HSE06 run on SrGa2O4 (strontium gallate) in Ama2, orthorhombic, N-on-O substitution (site 1 of 3), substitution level 1/24 finished: ΔE_sub = 5.1 eV
HSE06 run on GaAl2P3(10-10) surface in P31m, trigonal, thickness t = 11.6 Å finished: electron affinity = 3.7 eV
HSE06 run on ZnGa2S2Se2 in P1, triclinic finished: mean atomic volume = 23 Å^3/atom
r2SCAN+rVV10+SOC run on Fr2AlSb2 in C2/c, monoclinic, Cd-on-Al substitution, substitution level 1/6 (remark: doubtful: it includes the strain energy of another functional's geometry) finished: ΔE_sub = 0.9 eV